r²SCAN run on TiO2 in P42/mnm, rutile-type structure, in shear on (001) along [010], other stresses relaxed (remark: past the first instability in r2SCAN) finished: d(Ti–O) of the most stretched bond at shear strain γ = 24.5% = 2.015 Å, d(Ti–O) of the most stretched bond at shear strain γ = 28% = 2.038 Å, d(Ti–O) of the most stretched bond at shear strain γ = 31.5% = 2.085 Å, d(Ti–O) of the most stretched bond at shear strain γ = 33.2% = 2.130 Å